Zr6GeSb [Pm-3] by GGA-PBEsol (remark: without LO-TO splitting) → ω_max(Γ) 235 cm⁻¹
VTaSi [I4/mmm] by PET-OMAD-S (machine-learned potential) (remark: without LO-TO splitting) → ω_max(Γ) 402 cm⁻¹